We ran r2SCAN+rVV10 on triclinic C2Cu4MnS2 (P-1) and found that its largest site-resolved magnetic moment is 4.20 Bohr magnetons, its magnetization is 0.00 T, its magnitude of the spin polarization at the Fermi level is 0.00 % and its energy change from FM to the most stable non-FM ordering is -135 meV per magnetic atom.

We ran r2SCAN+U on orthorhombic AlFe3O6 (Pna21) and found that its largest site-resolved magnetic moment is 3.88 Bohr magnetons, its magnetization is 0.00 T and its energy change from FM to the most stable non-FM ordering is -206 meV per magnetic atom.

We ran r2SCAN+rVV10 on monoclinic Co3In3P4 (P21/m) (remark: the magnetic order is undecided) and found that its largest site-resolved magnetic moment is 0.27 Bohr magnetons, its magnetization is 0.03 T, its magnitude of the spin polarization at the Fermi level is 14 % and its energy change from FM to the most stable non-FM ordering is 0.0 meV per magnetic atom.

We ran r2SCAN+U on orthorhombic Ni2O6SiTi (Pna21) and found that its largest site-resolved magnetic moment is 1.68 Bohr magnetons, its magnetization is 0.00 T and its energy change from FM to the most stable non-FM ordering is -2 meV per magnetic atom.

We ran r²SCAN on monoclinic CoS5Sb2Sr (P21/c) and found that its largest site-resolved magnetic moment is 2.17 Bohr magnetons and its energy change from FM to the most stable non-FM ordering is -158 meV per magnetic atom.

When La3Hf4N3 (P-3) is calculated with r²SCAN, the largest site-resolved magnetic moment is 0.13 Bohr magnetons, the magnetization is 0.03 T and the magnitude of the spin polarization at the Fermi level is 3 %.

When triclinic AgBiO4Ru (P1) is calculated with r2SCAN+rVV10, the largest site-resolved magnetic moment is 1.16 Bohr magnetons, the magnetization is 0.00 T and the magnitude of the spin polarization at the Fermi level is 0.00 %.

When triclinic BiFe (P-1) is calculated with r2SCAN+rVV10 (remark: the magnetic order is undecided), the largest site-resolved magnetic moment is 2.84 Bohr magnetons, the magnetization is 0.65 T, the magnitude of the spin polarization at the Fermi level is 44 % and the energy change from FM to the most stable non-FM ordering is 0.0 meV per magnetic atom.